DFT results

* Σ73 (830)[001] symmetric tilt grain boundary in fcc Al: RPBE (remark: not checked against measurements) W_sep (work of separation) 1.37 J/m^2
* Σ5 (310)[001] symmetric tilt grain boundary in fluorite CoSi2: RPBE (remark: not checked against measurements; may include another fault beside the boundary; a lower structure may exist) W_sep (work of separation) 2.77 J/m^2